| Crystal | Case | Theory | Remark | Initial-state O 1s core-level binding energy shift relative to the O average in the defect-free film [eV] |
|---|---|---|---|---|
| a-InGaZnO₄ (cooling rate 270 K/ps) | O atom (neighbours Ga at 1.90 Å (which has 5 O), Ga at 2.04 Å (5 O), In at 2.12 Å (6 O), In at 2.30 Å (6 O)), defect-free, quenched sample 7 | DFT (r2SCAN) | not checked against measurements; a learned potential made the glass | 0.01 |